Simulation summary

crystal & space group & case & theory & Sn isomer shift δ (vs. CaSnO3 or SnO2) [mm/s] & Mössbauer quadrupole splitting of tin [mm/s] & zz component of the Sn electric-field-gradient tensor in its principal axis system [×10²¹ V/m²] & (Vxx − Vyy)/Vzz at the Sn site \\
\hline
tetragonal BaRhSnGe & P4/nmm & 119Sn Mössbauer effect & r²SCAN & 2.29 & 0.97 & -11.7 & 0.00 \\
Sc4SnGeC & Cmcm & 119Sn Mössbauer spectrum & r²SCAN & 1.77 & 0.51 & -6.17 & 0.03 \\